First-principles data

At the r2SCAN level, α-In2Se3-like monolayer Ga2Se3 (in a form with sixfold metals and the middle anion centred (AbCaB), on its own relaxed lattice) (remark: not checked against measurements) shows a ΔE relative to the polar phase of 473.11 meV per 5-atom cell.

According to PBEsol, monolayer α-In2Se3 (at +2% biaxial strain, in a form that is polar, but stacked as AbBaC, on the polar form's lattice) (remark: not checked against measurements) has a ΔE relative to the polar phase of 6.12 meV per 5-atom cell.

At the LDA level, an α-In2Se3-type monolayer of Ga2S3 (at -1% biaxial strain, in a form with sixfold metals and the middle anion moved along a lattice vector, on the polar form's lattice) (remark: not checked against measurements) shows a ΔE relative to the polar phase of 112.32 meV per 5-atom cell.

At the PBEsol level, an α-In2Se3-type monolayer of In2S3 (in a form with sixfold metals and the middle anion moved towards a lower metal, on its own relaxed lattice) (remark: not checked against measurements) shows a ΔE relative to the polar phase of -52.78 meV per 5-atom cell.